Pd, substitutional Pt atom (PtPd), 1 out of 27; PBE; substitution energy E$_{sub}$: -0.09 eV
InAlPSb (R3m), (11-20) surface, 10.8 Å film; PBE+D3(BJ); ionization potential (IP): 4.99 eV